* amorphous Si3N4 with 4.3×10¹⁴ cm⁻² NH2 and 4.3×10¹⁴ cm⁻² NH, octylphosphonic acid adsorbed, 2.33 nm² cell, gas at 10 Pa: transition-state theory on HSE06-D3(BJ)//r2SCAN+rVV10 (remark: not checked against measurements; one patch of a glass that a learned potential made; the slab has a lower form) log10 of the equilibrium fractional coverage by the intact molecule at 250 °C, ignoring reactions 0.0